PBE gives the (1 1 0) surface of face-centered cubic cobalt (10.0-Å-thick slab) a total density of states (TDOS) at E_F of 1.120 states/eV per atom, an electron spin polarization in an energy window around E_F of -74.07 % and a highest spin magnetic moment among all atomic sites of 1.881 μ_B.